Simulation summary

| Formula | Symmetry | Functional | Result |
|---|---|---|---|
| GeSi5 | Cmc21, #36 | PBEsol | isotropic shear modulus μ (Hill approximation) 45.55 GPa; Young's modulus (Voigt–Reuss–Hill average) 114.4 GPa; νH 0.256; HV (empirical estimate) 6.878 GPa; longitudinal acoustic velocity (polycrystalline average) 7.196 km s⁻¹ |
| Sn2ZrS2Se4 | P-3m1, #164 | rVV10 | formation energy from the elements -0.75 eV per atom |